{"formula": "F-43m InP with [Sn_In] = 1.2×10²¹ cm⁻³ (6.25% of In sites)", "case": "periodic impurity array (q = 0), undoped r2SCAN+rVV10 latt. params., w/o SOC", "xc": "HSE06 on r²SCAN geometries", "remark": "not checked against measurements; one dopant per cell can't show mixed charge states", "ratio of free-electron concentration to dopant concentration": 1}
{"formula": "gaseous WCl5(OH)", "case": "name: pentachloro(hydroxo)tungsten", "xc": "binary-encounter-Bethe (BEB) theory on Hartree-Fock orbitals with an ωB97M-V threshold", "remark": "not checked against measurements; Hartree-Fock's electronic state may differ from DFT's", "peak electron-impact TICS [Å²]": 20.0, "peak position of the electron-impact ionization cross section [eV]": 76}
{"formula": "adatom of Cl on free-standing puckered monolayer SnSe", "xc": "r²SCAN+rVV10", "remark": "such values missed their lab check", "ε(+/−) − Ev [eV]": 0.28, "Ec − ε(+/−) [eV]": 1.11, "absolute (+1/-1) transition level (vacuum level = 0) [eV]": -4.37}
{"formula": "the gas-phase reaction Zr(OiPr)4 + H2S → Zr(OiPr)3(SH) + iPrOH", "xc": "transition-state theory on r²SCAN-D4//PBE0-D3(BJ)", "remark": "not checked against measurements; the saddle lies below the separated products; the barrier from the reactants' complex may be much higher", "log10(k_obs/s⁻¹) under pseudo-first-order conditions, 100 Pa co-reactant, 200 °C": 1.0, "log10(k_obs/s⁻¹) under pseudo-first-order conditions, 100 Pa co-reactant, 300 °C": 1.0, "log10(k_obs/s⁻¹) under pseudo-first-order conditions, 100 Pa co-reactant, 400 °C": 0.9}
{"formula": "gas-phase reaction CH2CHCHCH2 → CH2CHCHCH + H", "xc": "PBE0-D3(BJ)", "remark": "not checked against measurements", "enthalpy of reaction at 298 K [kJ/mol]": 453.5, "entropy change on reaction at a temperature of 298 K and a pressure of 1 bar [J/(mol K)]": 125}
{"formula": "Al2O3 on (110) In0.5Ga0.5As", "case": "Ga atom (bonded to 1 H at 1.59 Å and 3 As at 2.43 to 2.50 Å; 1.2 Å into the In0.5Ga0.5As from the interface) in a stack", "xc": "HSE06", "remark": "one small model of the interface; the alloy is an ordered stand-in", "IAO partial charge on Ga in the ground state [e]": 0.06}
{"formula": "Zn/Ta co-doped rocksalt AlN with 33.3% Zn and 16.7% Ta on the cation sites", "case": "zero pressure, one Al24Zn16Ta8N48 SQS", "xc": "r²SCAN+rVV10", "effective coordination number around Al": 5.6, "average bond length lav of Al [Å]": 2.046, "effective coordination number around Ta": 5.5, "average bond length lav of Ta [Å]": 2.070, "effective coordination number around Zn": 5.6, "average bond length lav of Zn [Å]": 2.163}
{"formula": "H-covered Si(001)-2×1", "case": "reaction SiH4(g) + H* → SiH3* + H2(g) (exchange with a surface group; the molecule's Si atom gives one of its own H atoms to the leaving group, and takes the surface's) at a surface Si atom, 2.36 nm² cell", "xc": "r²SCAN+rVV10", "remark": "not checked against measurements", "precursor-state adsorption energy before reaction (negative = bound) [eV]": -0.19, "overall reaction energy, from separated reactants to separated products [eV]": -0.17, "reaction energy from separated reactants to adsorbed products, before desorption [eV]": -0.19, "E_des (product) [eV]": 0.02}
{"formula": "oxygen vacancy near the a-HfO2/a-In3GaZn2O8 interface", "case": "site with 3 In and 1 Zn neighbors in amorphous In3GaZn2O8, 2.5 Å away from interface 1", "xc": "HISS", "remark": "one site in one model; a lower structure may be missing; the same calculation in HSE06 missed its lab check", "effective U for charge state +1 [eV]": -0.28}
{"formula": "second TS of NH3-promoted hydrolytic Ga–As bond scission in aqueous Ga(OH)2(H2O)-AsH2 (a molecular model of GaAs)", "case": "3 further explicit waters, etchant at 1 mol/L, hydrolysis; at this point: Ga-As breaks", "xc": "B3LYP-D4/C-PCM", "distance between the central Ga and the leaving As [Å]": 3.101, "absolute value of the imaginary frequency [cm-1]": 37}
{"formula": "amorphous In-Ga-Zn oxide (In:Ga:Zn = 1:3:2)", "case": "O atom (of a hydroxyl; neighbours Ga at 1.87 Å (which has 5 O); H at 0.969 Å; 0.97 Å from the defect) at interstitial H (charge -1; as a hydroxyl; nearest metals Ga at 2.4 Å, Zn at 2.6 Å, In at 3.0 Å, Ga at 3.1 Å and Zn at 3.3 Å)", "xc": "HSE06 on r²SCAN geometries", "remark": "such values missed their lab check; a learned potential made the glass; metals trap two of the electrons, and in HSE06 such forms are almost never as stable as charge +1; includes a lasting rearrangement of the glass; the sign means little, as η is near 1", "NQCC C_Q for ¹⁷O [MHz]": 7.24, "EFG tensor asymmetry": 0.88}
{"formula": "the aqueous equilibrium [Fe(NH3)3(H2O)3]²⁺ ⇌ [Fe(NH3)3(OH)(H2O)]⁺ + H2O + H⁺", "xc": "ωB97M-V/SMD//B3LYP-D4 with no outer waters and a literature proton hydration energy", "remark": "this method missed its lab check; the method's mean absolute error on like measurements is 4.1 log units", "acid dissociation constant (pKa) at 25 °C": 8.2, "standard Gibbs energy of reaction (ΔrG°) at 25 °C [kJ/mol]": 47.0}
{"formula": "Cu impurity at the fcc Al Σ9 (221)[1-10] symmetric tilt GB", "case": "1.04 at/nm² of solute", "xc": "RPBE", "remark": "the same calculation in r2SCAN missed its lab check", "minimum segregation energy over all sites, relative to the most stable bulk Al site (negative if bound) [eV]": -0.28}
{"formula": "elementary step *SiN → *N + *Si on Mo(321)", "xc": "harmonic transition-state theory on RPBE//rev-vdW-DF2", "remark": "the barrier may be too low, as DFT didn't follow the whole path", "log10 k_fwd (s⁻¹) at 200 °C": 9.5, "log10 k_fwd (s⁻¹) at 300 °C": 10.1, "log10 k_fwd (s⁻¹) at 400 °C": 10.5, "log10(k_rev/s⁻¹) at 300 °C, per site at unit coverages": 4.9}
{"formula": "hydrogen-passivated silicon (001) surface with 2×1 periodicity", "case": "reaction Cl(g) + H* → HCl(g) (abstraction by a radical) at a surface Ge atom next to Si, 2.36 nm² surface cell", "xc": "HSE06-D3(BJ)//r²SCAN+rVV10 with a ωB97M-V cluster correction", "remark": "not checked against measurements", "overall reaction energy, from separated reactants to separated products [eV]": -1.35, "reaction energy from separated reactants to adsorbed products, before desorption [eV]": -1.55, "E_des (product) [eV]": 0.19}
{"formula": "Br loss from SiBr2N(CH3)2* to give SiBrN(CH3)2* and Br* on the Si-terminated (10-11) facet of hexagonal-phase MoSi2", "xc": "optB88-vdW//rev-vdW-DF2", "remark": "not checked against measurements; the surface itself rearranges", "ΔE of reaction with adsorbates at infinite separation [eV]": -0.69}
{"formula": "reaction RhCp(CO)* → Rh(CO)* + (Cp)* on Si-terminated MnP-type RhSi(011) (axes b < a < c)", "xc": "optB88-vdW//rev-vdW-DF2", "remark": "this method puts whole depositions too far uphill", "ΔE of reaction with adsorbates at infinite separation [eV]": 0.19}
{"formula": "rhodium (Rh)", "sg": "Fm-3m, #225", "case": "sulfur interstitial, ground-state configuration, S adjacent to 6 Rh, S2 gas as the S reservoir", "xc": "r²SCAN", "remark": "not checked against measurements", "solution energy E_sol excluding zero-point energy [eV]": 1.28, "dissolution energy including zero-point vibrational energy [eV]": 1.34}
{"formula": "gaseous GaMe", "case": "name: methylgallium", "xc": "ωB97M-V//ωB97X-D3(BJ)", "energy change of the cation on relaxation from the neutral geometry [eV]": -0.13}
{"formula": "amorphous InGaZnO_x (In/Ga/Zn molar ratio 5/1/6)", "case": "O atom (bonded to 1 In and 2 Zn; 2.74 Å from the defect) at an O vacancy holding one H (charge +1; as H on metal; the missing O was bonded to 4 In; nearest metals In at 1.9 Å, In at 2.3 Å, In at 2.3 Å, In at 2.4 Å and In at 3.8 Å)", "xc": "r²SCAN", "remark": "such values missed their lab check; a learned potential made the glass", "NQCC C_Q for ¹⁷O [MHz]": -5.43, "EFG tensor asymmetry": 0.47}
{"formula": "amorphous InGaZnO4", "case": "H atom (neighbours Zn at 1.78 Å (which has 3 O), In at 1.83 Å (4 O), In at 2.32 Å (5 O); nearest O at 2.67 and 2.67 Å) at an O vacancy holding two H (charge +2; as one H on metal and a hydroxyl; the missing O was bonded to 3 In and 1 Zn; nearest metals In at 1.8 Å, Zn at 2.0 Å, In at 2.4 Å, In at 2.6 Å and Ga at 3.5 Å)", "xc": "LAK on r²SCAN geometries", "remark": "such values missed their lab check, which had only other elements; a learned potential made the glass; includes a lasting rearrangement of the glass", "C_Q (e²qQ/h) of ²H [MHz]": 0.049, "EFG tensor asymmetry": 0.77}
{"formula": "breakup of the free negative ion NbO(NH2)⁻ into Nb(NH2)⁻ and O fragments", "xc": "ωB97M-V//ωB97X-D3(BJ)", "remark": "not checked against measurements; a ground state's spin is unsure", "ΔE_diss(0 K) [eV]": 7.61}
{"formula": "HfO2(001) in the monoclinic phase, hydroxylated with 7.6 bridge-site OH per nm²", "case": "etch step *Hf + *OH + HF(g) → *Hf-F + H2O(g) (HF turning OH into H2O), 1.06 nm² surface cell", "xc": "ωB97M-V//r²SCAN+rVV10", "remark": "not checked against measurements", "adsorption energy of the unreacted molecule (negative = exothermic) [eV]": -0.70, "net reaction energy including product desorption, relative to the separated reactants [eV]": -0.19, "lowest reaction energy found among the sites, separated reactants to separated products [eV]": -0.44, "reaction energy from the separated reactants to the adsorbed products, before desorption [eV]": -0.75}
{"formula": "clean copper (111) surface", "case": "ordered monolayer of the sulfonic acid C10H5F17O3S (R-SO3H → RSO3* + ½ H2, R = 1H,1H,2H,2H-perfluorodecyl), 2-molecule cell, 3.64 molecules/nm²", "xc": "r²SCAN+rVV10 on rev-vdW-DF2 geometries", "remark": "this kind of calculation missed its lab check; such changes were mostly too negative", "change in work function after coating (Δφ) [eV]": 0.83}